Computed values

| Compound | Symmetry | System | Theory | Largest host-atom relaxation distance [Å] |
|---|---|---|---|---|
| rhombohedral NbSiC2 | R3m, rhombohedral | neutral oxygen at an interstitial site, supercell size: 28 atoms | r2SCAN meta-GGA | 0.517 |
| monoclinic AlGa2In3N6 | Cm, monoclinic | neutral gallium self-interstitial, supercell size: 36 atoms | r2SCAN meta-GGA | 0.262 |
| hexagonal TiS | P63/mmc, hexagonal | neutral sulfur self-interstitial, supercell size: 36 atoms | DFT (PBEsol) | 1.043 |
| monoclinic SiGe | C2/m, monoclinic | neutral hydrogen at an interstitial site, supercell size: 36 atoms | DFT (PBE) | 0.444 |
| trigonal Te | P3121, trigonal | neutral hydrogen at an interstitial site, supercell size: 27 atoms | DFT (PBE) | 0.477 |
| monoclinic VPO5 | C2/m, monoclinic | neutral vanadium vacancy defect, supercell size: 28 atoms | DFT (PBEsol) | 1.441 |
| rhombohedral SbFeSe3 | R3, rhombohedral | neutral antimony self-interstitial, supercell size: 30 atoms | DFT (PBEsol) | 0.681 |
| orthorhombic ScGdSi2 | Amm2, orthorhombic | neutral silicon vacancy defect (site 2 of 2), supercell size: 28 atoms | DFT (PBE) | 0.235 |